DFT results

When Mo13S25 (#51) is calculated with r2SCAN+D4, the ρ is 4.87 g cm⁻³, the energy relative to competing phases is 40 meV per atom and the DOS at the Fermi level is 0.06 per eV per atom.
When Sr3YbO4 (#221) is calculated with r²SCAN, the ρ is 6.35 g cm⁻³, the energy relative to competing phases is 53 meV per atom and the cohesive energy per atom is 5.32 eV atom⁻¹.
Experiment gives Ti2O3 (hexagonal, R-3c) a density of 4.6 g/cm³ (theoretical density). We ran HSE on Ti2O3 (#71) and found that its ρ is 4.30 g cm⁻³.
When NaCu3O4 (#223) is calculated with r²SCAN, the ρ is 5.84 g cm⁻³, the energy relative to competing phases is 37 meV per atom, the cohesive energy per atom is 3.94 eV atom⁻¹ and the DOS at the Fermi level is 0.29 per eV per atom.
When MgZn3Se4 (#121) is calculated with r2SCAN+rVV10, the ρ is 4.78 g cm⁻³, the energy relative to competing phases is 17 meV per atom and the cohesive energy per atom is 3.18 eV atom⁻¹.
We ran r²SCAN on Li10Lu10O19 (Imm2) and found that its ρ is 7.38 g cm⁻³, its energy relative to competing phases is 27 meV per atom and its cohesive energy per atom is 5.98 eV atom⁻¹.
We ran r²SCAN on Sc13Ru7IrPt6Si (#1) and found that its ρ is 9.69 g cm⁻³, its energy relative to competing phases is 51 meV per atom, its cohesive energy per atom is 6.06 eV atom⁻¹ and its DOS at the Fermi level is 0.20 per eV per atom.
When Ca7Mn8BTe8O48 (P1) is calculated with r2SCAN+U, the ρ is 4.67 g cm⁻³ and the energy relative to competing phases is 41 meV per atom.
We ran r²SCAN on SiC3 (I-42d) and found that its ρ is 3.37 g cm⁻³, its energy relative to competing phases is 491 meV per atom and its cohesive energy per atom is 6.54 eV atom⁻¹.
We ran r²SCAN on LiMg2IrAg2 (#164) and found that its ρ is 8.10 g cm⁻³, its energy relative to competing phases is 66 meV per atom, its cohesive energy per atom is 3.17 eV atom⁻¹ and its DOS at the Fermi level is 0.36 per eV per atom.
When Ga2SnGeTe2 (#160) is calculated with r2SCAN+rVV10, the ρ is 5.43 g cm⁻³, the energy relative to competing phases is 24 meV per atom and the cohesive energy per atom is 3.35 eV atom⁻¹.
When WSi2N4 (#160) is calculated with r2SCAN+rVV10, the ρ is 6.87 g cm⁻³, the energy relative to competing phases is 13 meV per atom and the cohesive energy per atom is 6.47 eV atom⁻¹.
We ran r²SCAN on LiNbO3-type ZnGeO3 and found that its ρ is 6.52 g cm⁻³, its energy relative to competing phases is 81 meV per atom and its cohesive energy per atom is 4.47 eV atom⁻¹.
When CsRbSi2Te4 (#42) is calculated with r²SCAN, the ρ is 3.70 g cm⁻³, the energy relative to competing phases is 42 meV per atom and the cohesive energy per atom is 3.11 eV atom⁻¹.
When calcite-type CrBO3 is calculated with r2SCAN+U, the ρ is 4.24 g cm⁻³ and the energy relative to competing phases is -46 meV per atom.
Measurements on V2O5 (Pmmn) find a cohesive energy of 5.68 eV per atom (atomization enthalpy at 298 K, from measured heats, thermochemical cycle). Measurements on V2O5 (shcherbinaite, Pmmn) find a density of 3.36 g/cm³ (synthetic). We ran r²SCAN on V2O5 (Pmc21) and found that its ρ is 2.88 g cm⁻³, its energy relative to competing phases is 27 meV per atom and its cohesive energy per atom is 5.81 eV atom⁻¹.
When CaLaAlGeO6 (R3) is calculated with r²SCAN, the ρ is 5.82 g cm⁻³, the energy relative to competing phases is 46 meV per atom and the cohesive energy per atom is 6.10 eV atom⁻¹.
We ran r²SCAN on InTi8Sn7F48 (#65) and found that its ρ is 3.09 g cm⁻³, its energy relative to competing phases is 46 meV per atom and its cohesive energy per atom is 4.80 eV atom⁻¹.
We ran r²SCAN on Gd12V11O36 (#2) and found that its ρ is 7.35 g cm⁻³, its energy relative to competing phases is 16 meV per atom and its cohesive energy per atom is 6.68 eV atom⁻¹.
When CsTi6Ru8Os8Al8As2 (#123) is calculated with r²SCAN, the ρ is 9.99 g cm⁻³, the energy relative to competing phases is 46 meV per atom, the cohesive energy per atom is 6.06 eV atom⁻¹ and the DOS at the Fermi level is 0.62 per eV per atom.
When BaY2O2 (#139) is calculated with r2SCAN+rVV10, the ρ is 4.01 g cm⁻³, the energy relative to competing phases is 85 meV per atom, the cohesive energy per atom is 5.85 eV atom⁻¹ and the DOS at the Fermi level is 0.49 per eV per atom.
When Nb2SiBAs2 (#115) is calculated with r²SCAN, the ρ is 6.99 g cm⁻³, the energy relative to competing phases is 197 meV per atom, the cohesive energy per atom is 5.38 eV atom⁻¹ and the DOS at the Fermi level is 0.25 per eV per atom.
When Sn7Ge9O24 (#146) is calculated with r²SCAN, the ρ is 5.09 g cm⁻³, the energy relative to competing phases is 11 meV per atom and the cohesive energy per atom is 4.80 eV atom⁻¹.
We ran r²SCAN on Sm2BiSb (#187) (ISPIN = 1) and found that its ρ is 8.00 g cm⁻³ and its DOS at the Fermi level is 0.13 per eV per atom.
When Cs2C2O4 (#55) is calculated with r2SCAN+rVV10, the ρ is 4.06 g cm⁻³, the energy relative to competing phases is 32 meV per atom and the cohesive energy per atom is 5.26 eV atom⁻¹.
We ran r²SCAN on Cu12Sb3AsS16 (#38) and found that its ρ is 4.67 g cm⁻³, its energy relative to competing phases is 19 meV per atom and its cohesive energy per atom is 3.57 eV atom⁻¹.
When Rb2P3 (Fmmm) is calculated with r2SCAN+rVV10, the ρ is 2.81 g cm⁻³, the energy relative to competing phases is -46 meV per atom and the cohesive energy per atom is 3.03 eV atom⁻¹.
We ran r2SCAN+rVV10 on Nb18Sb11Te31 (P3m1) and found that its ρ is 8.05 g cm⁻³, its cohesive energy per atom is 4.33 eV atom⁻¹ and its DOS at the Fermi level is 0.111 per eV per atom.
We ran r2SCAN+rVV10 on Pb3VO4(PO4) (#146) (ISPIN = 1) and found that its ρ is 7.50 g cm⁻³ and its cohesive energy per atom is 5.20 eV atom⁻¹.
We ran r²SCAN on Be31ZnC16 (#217) and found that its ρ is 2.70 g cm⁻³, its energy relative to competing phases is 47 meV per atom and its cohesive energy per atom is 5.26 eV atom⁻¹.
When PbCu4Au3O12 (#204) is calculated with HSE, the ρ is 9.93 g cm⁻³ and the energy relative to competing phases is 216 meV per atom.
When TiRh2Zn (#225) is calculated with r²SCAN, the ρ is 9.59 g cm⁻³, the energy relative to competing phases is -95 meV per atom, the cohesive energy per atom is 5.12 eV atom⁻¹ and the DOS at the Fermi level is 0.11 per eV per atom.